Calculated properties

SrCaAuSi3 in #69, neutral calcium-on-strontium antisite (Ca_Sr), 24-atom cell, from the pure elements by r2SCAN meta-GGA → E_form 0.04 eV
Co6HfZr2Si6 in #139, nickel atom occupying a cobalt lattice site (Ni_Co) (site 2 of 2), 8.33% Ni by r2SCAN meta-GGA → density of states within about 0.4 eV of the Fermi energy 0.477 states/eV per atom, spin polarisation of the electronic states near the Fermi level 1.18 %, net magnetic moment of the simulation cell (spin only) 0.819 μB, largest local spin magnetic moment μ_spin 0.474 μB